DFT results

crystal  space group  method  relaxed volume (MLIP only) [A^3/atom]  ML-potential formation energy at its own relaxed geometry [eV/atom]  energy relative to competing phases after MLIP-only relaxation [meV atom⁻¹]
HfRuBe2  Fm-3m, no. 225  a learned potential, which relaxed it where DFT didn't  12.49  -0.243  326
Ca3Y5Cu2Zn2  P4/mmm  a learned potential, which relaxed it where DFT didn't  27.04  -0.161  47
NbO2Br  P-6, no. 174  the learned potential PET-MAD, at its own relaxed structure and not DFT's  22.16  -2.279  68
chalcopyrite MgGeAs2  -  the learned potential PET-MAD, at its own relaxed structure and not DFT's  24.80  -0.344  16
HfNbRhH2  I4mm, no. 107  a learned potential, which relaxed it where DFT didn't  11.37  -0.457  76
YCuGe  P4/nmm, no. 129  a learned potential, which relaxed it where DFT didn't  18.69  -0.729  34
La2ReO2N2  I4/mmm  a learned potential, which relaxed it where DFT didn't  15.15  -2.035  109
ScMo2C  I4/mmm, no. 139  the learned potential PET-MAD, at its own relaxed structure and not DFT's  14.63  -0.349  -18
Sc3AuBe3Si2  P-62m, no. 189  a learned potential, which relaxed it where DFT didn't  14.87  -0.609  -10
CaIn6N  P4/nmm, no. 129  a learned potential, which relaxed it where DFT didn't  22.88  -0.202  48
TiCu2Si2  I4/mmm, no. 139  a learned potential, which relaxed it where DFT didn't  13.49  -0.236  91
MoBe3B2  P6/mmm  a learned potential, which relaxed it where DFT didn't  8.00  -0.074  153
Ca2Au  I4/mmm, no. 139  a learned potential, which relaxed it where DFT didn't  28.94  -0.481  67
LaRh4Ge12  Im-3  a learned potential, which relaxed it where DFT didn't  18.40  -0.283  163
TaMo2B2  P4/mbm, no. 127  a learned potential, which relaxed it where DFT didn't  11.70  -0.473  96
BaAu2Si2  I4/mmm, no. 139  a learned potential, which relaxed it where DFT didn't  21.16  -0.381  69
Ti2Si2AsSe  P4mm, no. 99  a learned potential, which relaxed it where DFT didn't  15.73  -0.755  30
Rh2CuH3  Immm  a learned potential, which relaxed it where DFT didn't  7.84  0.058  67
CaIn2Te3  Immm, no. 71  a learned potential, which relaxed it where DFT didn't  30.54  -0.801  109
SrRhCdH  P-6m2, no. 187  a learned potential, which relaxed it where DFT didn't  18.11  -0.332  95
Ca2NiGe  Amm2, no. 38  a learned potential, which relaxed it where DFT didn't  24.01  -0.411  98
Ba2InTeO6  Fm-3m, no. 225  a learned potential, which relaxed it where DFT didn't  14.51  -2.254  80
Ti4RhC2  I4/mmm  a learned potential, which relaxed it where DFT didn't  12.57  -0.763  49
Mo2BH  Cmcm, no. 63  a learned potential, which relaxed it where DFT didn't  9.53  -0.190  58
LuNiGa6  P4/mmm, no. 123  a learned potential, which relaxed it where DFT didn't  17.08  -0.356  73
La3NbN4  Pm-3m, no. 221  a learned potential, which relaxed it where DFT didn't  16.23  -1.059  347
KIn2  Imma  a learned potential, which relaxed it where DFT didn't  30.81  -0.180  -9
Na2AgSn  Pmmm, no. 47  a learned potential, which relaxed it where DFT didn't  23.07  -0.037  126
Mg2Zr6Co  P-62m  a learned potential, which relaxed it where DFT didn't  20.92  -0.020  59
LiAgAl2  P4/mmm, no. 123  a learned potential, which relaxed it where DFT didn't  15.78  -0.106  49
LiRu2B2  P4/mbm, no. 127  a learned potential, which relaxed it where DFT didn't  9.48  -0.321  -51
LuRu2Be3  P6/mmm, no. 191  a learned potential, which relaxed it where DFT didn't  13.18  -0.260  148